Computed values

calcium pyroantimonate (C2/m, #12) by r2SCAN meta-GGA (remark: without LO-TO splitting) -> maximum zone-center phonon frequency (no LO-TO splitting) 851 1/cm
zinc blende ZnSe, [110]–[001] shear strain: +5.4% by vdW-DF3-opt1 -> strain energy E_s 8.027 meV/atom, τ_shear 2.104 GPa
CsLiTeO4 (F-43m, #216) by DFT (PBEsol) -> average volume per atom 22 Å3/atom
Hf2SnS6 (P-3m1, #164), P = 0.5 GPa by r2SCAN+D3(BJ) -> average volume per atom 22 Å3/atom
HfAuAl (F-43m) by OFR2 -> effective mass of electrons 0.39 m₀
Rb3LuBr4Cl2 (P-1, #2) by DFT (PBEsol) -> polycrystalline transverse sound velocity 1.202 km/s, Θ_D (elastic) 120.6 K
AgZn2AlO4 (I-42m, #121) by r2SCAN+rVV10 -> average volume per atom 12 Å3/atom
Mg2Zn2SeTe3 (P-4m2, #115) by DFT (PBEsol) -> average volume per atom 29 Å3/atom